{"compound": "C10H12N4O5Se", "space_group": "P1", "method": "r²SCAN+D3(BJ)", "formation energy [eV per atom]": -0.39}
{"compound": "Mg4SrBa3", "space_group": "P4/mmm", "system": "uniaxial [001] strain of +3%, laterally clamped", "method": "DFT-PBEsol", "remark": "doubtful", "total energy per atom referenced to zero strain [meV atom⁻¹]": 2.000}
{"compound": "Nb4AgAlC2", "space_group": "P-6m2", "method": "DFT-PBEsol", "R at 589 nm [%]": 47.06, "index of refraction at 589 nm": 3.273, "extinction coefficient at 589 nm": 2.544, "index of refraction at 193 nm": 2.104, "extinction coefficient at 193 nm": 2.275}
{"compound": "Pt2Co3", "space_group": "P-3m1", "system": "biaxial ε∥ = -1.5%, (0001) plane", "method": "PBEsol+SOC", "net spin moment [μB per atom]": 1.07}
{"compound": "Y3As2", "space_group": "R-3m", "method": "hybrid DFT (HSE06)", "cell volume per atom [Å3/atom]": 27.9}
{"compound": "Sn4GeTe5", "space_group": "I4", "system": "+1% biaxial strain in the (001) plane", "method": "DFT-PBEsol", "cell volume per atom [Å3/atom]": 30.6}
{"compound": "UFe2Si2", "space_group": "I4/mmm", "method": "DFT-PBEsol", "net spin moment [μB per atom]": 0.06}
{"compound": "orthorhombic SnSrO3", "space_group": "Pnma", "system": "[001]–[010] shear strain: +1.8%", "method": "DFT-PBEsol", "CBM effective mass [m₀]": 0.40}